Computed values

Compound, System, Method, Remark, Reacting Ru···S separation at the transition state [angstrom], Reacting Ru···C separation at the transition state [angstrom]
Si(100)-2×1 fully covered by H–Si–Si–NH₂ dimers with the same orientation along the row, "reaction [C4H9S]* + Ru(tmm)(CO)3 → [C4H9S]Ru(tmm)(CO)2* + CO (Ru(tmm)(CO)3 = tricarbonyl(trimethylenemethane)ruthenium) at a full inhibitor layer of butanethiol (bound by BuSH + NH2* → C4H9S* + NH3; 3.4 per nm²), less one molecule per cell,, 1.18 nm² periodic slab model", r²SCAN+rVV10, an unconfirmed saddle, 3.09, 2.62